First-principles data

- +1.6%-strained Rh(1 ML)/Os(0001) surface with adsorbed oxygen: BEEF-vdW (Quantum ESPRESSO, free layers: 2, k points: 12, layers: 4) O adsorption energy at 1/4 ML -1.74 eV, change in work function at 1/4 ML 0.96 eV
- +1%-strained Tc(1 ML)/Pt(111) surface with adsorbed oxygen: the mean of r²SCAN and BEEF-vdW O adsorption energy at 1/4 ML -3.92 eV, energy of swapping the top two layers under oxygen 0.62 eV/atom
- oxygen adsorbed on Co(0001) strained by +0.5%: the mean of r²SCAN and BEEF-vdW O adsorption energy at 1/4 ML -2.62 eV, energy of swapping the top two layers under oxygen 0.00 eV/atom
- -3%-strained Tc/Ir/Mo(110) surface (one Tc layer) with adsorbed oxygen: the mean of r²SCAN and BEEF-vdW O adsorption energy at 1/4 ML -5.84 eV, O adsorption energy from 1/4 to 1/2 ML -3.05 eV, O adsorption energy from 1/2 to 1 ML -2.36 eV, change in work function at 1/4 ML -0.03 eV, upright O vibration at 1/4 ML 487 cm⁻¹, energy of swapping the top two layers under oxygen 0.61 eV/atom
- chemisorbed oxygen on Tc/Rh(111) capped with one monolayer of Rh: r²SCAN (our DFT code, free layers: 2, k points: 12, layers: 4) O adsorption energy at 1/4 ML -1.90 eV, O adsorption energy from 1/4 to 1/2 ML -1.19 eV
- oxygen adsorbed on Ni(111) strained by -4.5%: BEEF-vdW (VASP, free layers: 2, k points: 12, layers: 4) O adsorption energy at 1/4 ML -1.95 eV, O adsorption energy from 1/4 to 1/2 ML -0.62 eV
- +2%-strained Co/Rh/Cu(111) surface (one Co layer) with adsorbed oxygen: the mean of r²SCAN and BEEF-vdW O adsorption energy at 1/4 ML -2.83 eV, energy of swapping the top two layers under oxygen 0.46 eV/atom
- oxygen on a monolayer of Os on Ir on Os(0001): r²SCAN (VASP, four layers) O adsorption energy at 1/4 ML -2.74 eV, change in work function at 1/4 ML -0.08 eV
- +3%-strained Re(1 ML)/Pt(111) surface with adsorbed oxygen: BEEF-vdW (VASP, free layers: 2, k points: 12, layers: 4) O adsorption energy at 1/4 ML -3.71 eV, O adsorption energy from 1/4 to 1/2 ML -3.43 eV
- oxygen on a monolayer of Ni on Cu on Ni(111) at -2.5% strain: the mean of r²SCAN and BEEF-vdW (remark: a layer is far from its own lattice) O adsorption energy at 1/4 ML -2.39 eV, O adsorption energy from 1/4 to 1/2 ML -1.08 eV, O adsorption energy from 1/2 to 1 ML 0.58 eV, energy of swapping the top two layers under oxygen 0.39 eV/atom
- oxygen adsorbed on Cu(111) strained by +3%: the mean of r²SCAN and BEEF-vdW O adsorption energy at 1/4 ML -1.69 eV, O adsorption energy from 1/4 to 1/2 ML -0.48 eV, O adsorption energy from 1/2 to 1 ML 0.92 eV, change in work function at 1/4 ML 1 eV, upright O vibration at 1/4 ML 428 cm⁻¹, energy of swapping the top two layers under oxygen 0.00 eV/atom
- chemisorbed oxygen on Rh/Pt(111) capped with one monolayer of Pt: the mean of r²SCAN and BEEF-vdW O adsorption energy at 1/4 ML -0.98 eV, O adsorption energy from 1/4 to 1/2 ML -0.52 eV, energy of swapping the top two layers under oxygen -0.31 eV/atom
- O$_{ads}$ on Au/Pd(111) capped with one monolayer of Pt: the mean of r²SCAN and BEEF-vdW (remark: a layer is far from its own lattice) O adsorption energy at 1/4 ML -1.02 eV, upright O vibration at 1/4 ML 473 cm⁻¹, energy of swapping the top two layers under oxygen 0.38 eV/atom
- oxygen on Ru(0001): r²SCAN (VASP, free layers: 2, k points: 12, layers: 4) O adsorption energy at 1/4 ML -3.03 eV, change in work function at 1/4 ML 0.20 eV
- chemisorbed oxygen on Ir/Pt(111) capped with one monolayer of Pt: PET-MAD (a learned potential) O adsorption energy at 1/4 ML -2.11 eV, O adsorption energy from 1/4 to 1/2 ML -1.49 eV, O adsorption energy from 1/2 to 1 ML -0.39 eV, upright O vibration at 1/4 ML 458 cm⁻¹
- oxygen adsorbed on Ir(111) strained by +1.3%: r²SCAN (VASP, free layers: 3, k points: 12, layers: 7) O adsorption energy at 1/4 ML -1.80 eV, change in work function at 1/4 ML 0.19 eV
- oxygen adsorbed on Pd(111) strained by +1.5%: the mean of r²SCAN and BEEF-vdW O adsorption energy at 1/4 ML -1.47 eV, O adsorption energy from 1/4 to 1/2 ML -0.76 eV, O adsorption energy from 1/2 to 1 ML 0.44 eV, change in work function at 1/4 ML 0.56 eV, upright O vibration at 1/4 ML 427 cm⁻¹, energy of swapping the top two layers under oxygen 0.00 eV/atom
- oxygen adsorbed on Fe(110) strained by +3%: RPA (VASP) O adsorption energy at 1/4 ML -3.00 eV
- oxygen on a monolayer of Mo on Pt on Pd(111): RPA (GPAW) O adsorption energy at 1/4 ML -4.12 eV, O adsorption energy from 1/4 to 1/2 ML -4.30 eV
- oxygen adsorbed on Tb(0001): the mean of r²SCAN and BEEF-vdW (remark: unreliable for Cr and the heavier lanthanides) O adsorption energy at 1/4 ML -6.08 eV, O adsorption energy from 1/4 to 1/2 ML -6.17 eV, O adsorption energy from 1/2 to 1 ML -6.39 eV, upright O vibration at 1/4 ML 238 cm⁻¹, energy of swapping the top two layers under oxygen 0.00 eV/atom
- oxygen on a monolayer of Al on Ta(110): the mean of r²SCAN and BEEF-vdW O adsorption energy at 1/4 ML -4.42 eV, upright O vibration at 1/4 ML 338 cm⁻¹, energy of swapping the top two layers under oxygen 0.45 eV/atom
- chemisorbed O on 1 ML Cu/Rh(111): r²SCAN (VASP, four layers) O adsorption energy at 1/4 ML -2.16 eV, O adsorption energy from 1/4 to 1/2 ML -1.02 eV
- oxygen adsorbed on Pt(111) strained by +1%: r²SCAN (VASP, four layers) O adsorption energy at 1/4 ML -1.29 eV, change in work function at 1/4 ML 0.12 eV
- oxygen on a monolayer of Tc on Ir on W(110) at -3% strain: r²SCAN (our DFT code, free layers: 2, k points: 12, layers: 4) O adsorption energy at 1/4 ML -6.32 eV